r2SCAN gives S substituting for Al at the Σ5 (310)[001] symmetric tilt grain boundary in θ-CuAl$_{2}$ (substituting for Al 2.5 Å from the boundary plane, one solute atom per 0.91 nm²) (remark: not checked against measurements; the solute relaxes over 1 Å off that site) a segregation energy relative to a substitutional site in bulk CuAl$_{2}$ (negative = favorable segregation) of -0.19 eV.

ωB97M-V//PBE0-D3(BJ) gives the gas-phase reaction Rh(iPr-amd)(cod) + NH3 → Rh(NH2)(cod) + HiPr-amd (cod: 1,5-cyclooctadiene, iPr-amd: N,N'-diisopropylacetamidinato) (remark: not checked against measurements) an enthalpy change of the reaction at 298 K of 140.3 kJ/mol, a ΔG$_{rxn}$ at 298 K and 1 bar of 122 kJ/mol, a ΔG$_{rxn}$ at 500 K and 1 bar of 107 kJ/mol and a ΔG$_{rxn}$ at 700 K and 1 bar of 92 kJ/mol.

transition-state theory on rev-vdW-DF2//r2SCAN+rVV10 predicts that the reaction O-H* + MoO2Cl2 → O-MoO2Cl* + HCl at a full inhibitor layer of benzotriazole (bound by benzotriazole + OH* → C6H4N3* + H2O; 3.6 per nm²) on amorphous Al$_{2}$O$_{3}$ with 7.2 OH/nm² (1.11 nm² cell, gas at 10 Pa) (remark: not checked against measurements; one patch of a glass that a learned potential made; the slab has a lower form; with estimated vibrations) has a log10(net TOF / s⁻¹) at 250 °C, without competing reactions of -12.1, a log10(net TOF / s⁻¹) at 400 °C, without competing reactions of -9.7 and a log10(net TOF / s⁻¹) at 550 °C, without competing reactions of -8.1.

r2SCAN+rVV10 predicts that the reaction Si-C + H2O → Si-OH + H-C of one molecule with one Si-C bond in hydrogenated amorphous silicon carbonitride (SiCN:H) with 21% H (modelled as Si46N32C26H28) (mean over 3 typical bonds) (remark: this method missed its lab check on reaction energies; the glass is a bond-switching model; this glass's gap and easiest reactions may be those of defects; many such bonds gave no path) has a ΔE$_{r}$ with respect to the isolated gas molecule and the empty glass host (exothermic if < 0) of -0.80 eV.

r2SCAN+rVV10 gives the reaction NH3(g) → NH2* + H* (dissociative adsorption; NH2 goes to the Ga atom and H to the N atom) at two bonded surface atoms (bare Ga and bare N) on unpassivated clean GaN(11$\bar{2}$0) surface (1.14 nm² cell) a zero-point energy correction to the activation energy from the adsorbed state of -0.16 eV, a zero-point correction to E$_{TS}$, with the separated reactants as the zero of energy of -0.03 eV, a zero-point vibrational energy (ZPVE) correction to the adsorption energy of the reactant before it reacts of 0.14 eV and a change in the product's energy relative to the separated reactants on including ZPE of 0.07 eV.

ωB97M-V/SMD//B3LYP-D4 predicts that the aqueous cleavage of the Si-Si bond of SiHF2-SiH3 (a cluster model of silicon) by HF2⁻ (3 further explicit waters, etchant at 1 mol/L, an alternative to the lowest path found, associative path) (remark: this method missed its lab check) has an overall free-energy barrier ΔG‡ (25 °C, largest climb from the reactants or any earlier minimum) of 63.4 kJ/mol.

r2SCAN+rVV10 gives a single Ir atom adsorbed on the Cl-passivated Si(100)-2×1 surface with one Cl per dimer atom (remark: this method missed its lab check on metal adatoms; the adatom is metastable, as it's lower once it enters or rearranges the surface; it lies within the top layers, so is no ordinary adatom) an energy change on adsorbing an isolated atom on the surface (negative if bound) of -5.946 eV.

PW6B95-D3(BJ)//ωB97X-D3(BJ) gives the product complex of the gas-phase reaction HF + Si(OH)3(Si(OH)3) → SiH(OH)3 + SiF(OH)3 (singlet; second reactant: a molecular model of an oxygen vacancy, which is an Si-Si bond; surface modeled: silica) (remark: not checked against measurements) an enthalpy at 298 K with respect to the infinitely separated reactants of -213.5 kJ/mol.

harmonic transition-state theory on r2SCAN+rVV10//rev-vdW-DF2 gives the reaction Co(iPr-amd)2* + O* → Co(CH3CH(CH2)NC(CH3)NCH(CH3)CH3)(iPr-amd)* + OH* on Co(0001) (iPr-amd: N,N'-diisopropylacetamidinate) (remark: the same calculation in rev-vdW-DF2 missed its lab check on barriers; its magnetic state may differ from rev-vdW-DF2's; the barrier may be far too high, as the path may not begin at the reactant's lowest pose) a log10 of the forward rate constant in s⁻¹ at 200 °C, per site at unit coverages of -7.8, a log10 of the forward rate constant in s⁻¹ at 300 °C, per site at unit coverages of -4.5, a log10 of the forward rate constant in s⁻¹ at 400 °C, per site at unit coverages of -2.2 and a log10 of the reverse rate coefficient in s⁻¹ per surface site at 300 °C, for unit coverages of the reacting species of -7.7.

PBE0-D3(BJ)/SMD//B3LYP-D4 gives the aqueous cleavage of the Si-O bond of Si(OCH3)2(CH2OC(O)(C(CH3)(=CH2)))-OCH3 by acid hydrolysis with H3O⁺ (3 further explicit waters, etchant at 1 mol/L, associative path) (remark: this method missed its lab check; the change with temperature is unreliable; probably too high, as the hydronium must stay beside the bond) a log10 of the Eyring rate constant per bond (s⁻¹) at 80 °C and 1 M etchant of 1.3 and a log10 of the Eyring rate constant per bond (s⁻¹) at 160 °C and 1 M etchant of 1.7.

r2SCAN+rVV10 predicts that the reaction O-H* + HfCl4 → O-HfCl3* + HCl (first ligand exchange) on α-quartz SiO2(0001) with 9.7 geminal silanols per nm² (1.44 nm² cell) (remark: this method missed its lab check on barriers; a higher saddle may lie on the way) has an activation barrier from the adsorbed state of 0.77 eV, a transition-state energy relative to the separated reactants of -0.43 eV, a ΔE‡_rev (adsorbed products) of 0.33 eV and an energetic span δE, max(E$_{j}$ − E$_{i}$) with state j after state i, desorption included of 0.88 eV.

optB88-vdW//r2SCAN+rVV10 predicts that the reaction N-H* + MoCl5 → N-MoCl4* + HCl at a full inhibitor layer of CF3C2H4SH (bound by CF3C2H4SH + NH2* → C3H4SF3* + NH3; 3.4 per nm²), less one molecule per cell, on amorphous Si3N4 with 4.3 NH2 and 4.3 NH per nm² (1.16 nm² cell) (remark: not checked against measurements; its edge-sharing tetrahedra may be unusually reactive; one patch of a glass that a learned potential made; the reference layer relaxed to a lower form; the slab has a lower form) has a reaction energy from the separated reactants to the separated products of -0.15 eV.

PBEsol gives W$_{36}$Si$_{54}$N$_{10}$ in the amorphous state (melt-quenched) (remark: a learned potential made the glass) a DOS(E$_{F}$) of 0.39 states/(eV atom).

r2SCAN predicts that an O atom (bonded to 1 In and 2 Ga at 1.83 to 2.16 Å) in InGaZnO$_{4}$ (amorphous) (defect-free, quenched sample 5) (remark: such values missed their lab check; a learned potential made the glass) has a C_Q (e²qQ/h) of ¹⁷O of 5.73 MHz and an electric field gradient asymmetry parameter of 0.04.

r2SCAN-D4//ωB97X-D3(BJ) predicts that the dissociation of CrOF$_{4}$ into CrOF$_{3}$ and F in the gas phase (remark: not checked against measurements; the double hybrid and the other functionals disagree) has a D_0 of 2.40 eV.

dielectric-dependent range-separated hybrid r2SCAN gives monolayer 2H-MoS$_{2}$:V (free-standing), V on the Mo site with an adjacent vacancy of S an upper limit of the stable charge-state range of 1 e and a most negative thermodynamically stable charge of -1 e.

B2GP-PLYP-D3(BJ)//ωB97X-D3(BJ) gives the gas-phase dissociative ionization e⁻ + GeCl3(NHtBu) → GeCl2(NHtBu) + Cl⁺ + 2 e⁻ (remark: not checked against measurements) a thermochemical reaction threshold ΔE(0 K) of 16.71 eV.

ωB97X-D3(BJ) predicts that the transition state for the gas-phase protolysis reaction SiH$_{2}$Cl$_{2}$ + CH$_{3}$CH(CH$_{3}$)OH → SiHCl$_{2}$OCH(CH$_{3}$)$_{2}$ + H$_{2}$ (singlet path) has a magnitude of ν$_{imag}$ of 1346 cm-1, a d(Si–H) of the additional bond between the reactants of 1.89 Å, a Mayer bond order for the additional inter-reactant Si-H bond of 0.18 and a q$_{Hirshfeld}$ (first reactant fragment) of -0.18 e.

HSE06 + Boltzmann transport with a constant mean free path predicts that YRh3B2 [P6/mmm] (r2SCAN structure) (remark: the same calculation in r2SCAN missed its lab check; a component's sign depends on the scattering that is assumed; so anisotropic that a polycrystal's value can lie far from the mean) has an initial slope dρ_H/dB of the ordinary Hall resistivity for B ∥ a at 295 K (negative if electron-like) of 2.39 ×10⁻¹⁰ m³/C, an initial slope dρ_H/dB of the ordinary Hall resistivity at 295 K for B ∥ c (negative if electron-like) of 5.75 ×10⁻¹⁰ m³/C and an ordinary Hall effect (OHE) coefficient averaged over orientations at 295 K (weak field, negative for electrons) of 3.51 ×10⁻¹⁰ m³/C.

ωB97M-V//ωB97X-D3(BJ) predicts that the gas-phase ion-pair formation e⁻ + SnH2(iPr) → SnH2⁻ + iPr⁺ + e⁻ (remark: not checked against measurements) has a thermochemical reaction threshold ΔE(0 K) of 7.49 eV.

B2GP-PLYP-D3(BJ)//ωB97X-D3(BJ) gives the dissociation of gaseous BiI into Bi and I atoms (remark: not checked against measurements) a D_0 of 2.17 eV.

r2SCAN-D4//ωB97X-D3(BJ) predicts that the bimolecular gas-phase insertion step SiCl$_{2}$ + SiBr$_{4}$ → SiBr$_{3}$SiBrCl$_{2}$ has a ΔH of reaction at 298 K of -167.7 kJ/mol.

LC-ωPBE-D3(BJ)/SMD//B3LYP-D4 predicts that the aqueous cleavage of the Si-O bond of Si(CH=CH2)(OH)2-OSiH3 (a cluster model of a low-k film or a silane's monolayer) by HF (3 further explicit waters, etchant at 1 mol/L, associative path) (remark: this method missed its lab check) has an overall free-energy barrier ΔG‡ (25 °C, largest climb from the reactants or any earlier minimum) of 54.4 kJ/mol and a log10 of the Eyring rate constant per bond (s⁻¹) at 25 °C and 1 M etchant of 3.3.

PBE0-D3(BJ)//ωB97X-D3(BJ) gives gaseous SiH2I (name: iodosilyl radical) (remark: not checked against measurements) a vertical ionization potential of 8.47 eV, a vertical electron affinity (VEA) of 1.32 eV, an adiabatic electron affinity (EA_a) of 2.07 eV and a negative-ion vertical detachment energy of 2.61 eV.

ωB97M-V/SMD//B3LYP-D4 gives the aqueous cleavage of the Si-Si bond of Si(SiH3)(SnH3)(OH)-SiH3 (a cluster model of SiGeSn) by HF (3 further explicit waters, etchant at 1 mol/L, associative path) (remark: this method missed its lab check; a structure keeps a stray imaginary mode) an overall free-energy barrier ΔG‡ (25 °C, largest climb from the reactants or any earlier minimum) of 94.1 kJ/mol, a log10 of the Eyring rate constant per bond (s⁻¹) at 25 °C and 1 M etchant of -3.7 and a log10 of the dilute-limit bimolecular TST rate constant per bond in M⁻¹ s⁻¹ at 25 °C of -3.7.

HSE06 on r2SCAN geometries gives a Ga atom (bonded to 4 O; 3.40 Å from the defect) at interstitial H (charge -1; as H on metal; nearest metals Ga at 1.5 Å, Ga at 2.3 Å, Ga at 3.0 Å, Ga at 3.4 Å and Ga at 3.5 Å) in amorphous Ga2O3 (remark: such values missed their lab check; a learned potential made the glass; usually not the lowest form at this charge; includes a lasting rearrangement of the glass; the sign means little, as η is near 1) a gallium-71 quadrupolar coupling C_Q of 9.3 MHz.

r2SCAN+rVV10 predicts that a free-standing Hf$_{0.5}$Zr$_{0.5}$O$_{2}$ slab (parent phase: tetragonal P42/nmc, orientation: (101), cation layers: 8) (indexed on a 3.6 × 3.6 × 5.2 Å cell, Hf and Zr in alternate planes, bare) (remark: not checked against measurements; the k-mesh can miss a band edge) has a mean electron affinity χ of the two faces, referenced to the bulk conduction band minimum of 2.79 eV.

optB88-vdW//rev-vdW-DF2 gives the reaction 4 PtSi(s) + PtCl2(CO)2(g) → 5/2 Pt2Si(s) + SiO2(s) + 2 C(s) + 1/2 SiCl4(g) (remark: this method missed its lab check, putting depositions too far uphill) a reaction energy (electronic) of -7.96 eV, a Gibbs free energy of reaction at 200 °C and 1 bar partial pressure of each gas of -6.94 eV, a Gibbs free energy of reaction at 300 °C and 1 bar partial pressure of each gas of -6.74 eV and a Gibbs free energy of reaction at 400 °C and 1 bar partial pressure of each gas of -6.54 eV.

r2SCAN + Boltzmann transport with a constant mean free path predicts that RbCu4S3 [P4/mmm] (r2SCAN structure) (remark: this method missed its lab check; so anisotropic that a polycrystal's value can lie far from the mean) has a Hall carrier density at 295 K from the absolute value of the average Hall coefficient of 0.639 ×10²² cm⁻³ and a Hall mobility at 295 K normalized to a 1 nm mean free path of 3.26 cm² V⁻¹ s⁻¹.

HSE06 gives Ti on Si's site in 3C-SiC [F-43m] (with the pure elements as reservoirs) (remark: a hybrid suits this metal reservoir poorly; not checked against measurements) an energy of defect formation with the Fermi level at the gap centre of 1.04 eV, a lowest-formation-energy charge state at midgap of 0.00 e and an energy of formation for net charge 0 with the electron chemical potential at the VBM of 1.04 eV.

r2SCAN+rVV10 predicts that the reaction [C2H3O2]* + HfCl4 → Cl* + [C2H3O2]HfCl3* at a full inhibitor layer of acetic acid (bound by AcOH → C2H3O2* + ½ H2; 7.4 per nm²) on bare W(110) (1.48 nm² cell) (remark: an unconfirmed saddle) has a length of the reacting Hf–O bond in the transition-state structure of 3.23 Å, a length of the reacting Hf–Cl bond in the transition-state structure of 2.59 Å and a length of the reacting Cl–W bond in the transition-state structure of 3.84 Å.

LAK on r2SCAN geometries gives an O atom (bonded to 1 In and 2 Ga; 3.48 Å from the defect) at an O vacancy (charge 0; the missing O was bonded to 1 In and 2 Ga; nearest metals Ga at 1.7 Å, Ga at 1.7 Å, In at 2.5 Å, In at 2.9 Å and Ga at 3.2 Å) in amorphous In-Ga-O with In:Ga = 1:1 (remark: such values missed their lab check; a learned potential made the glass) a C_Q (e²qQ/h) of ¹⁷O of 3.71 MHz.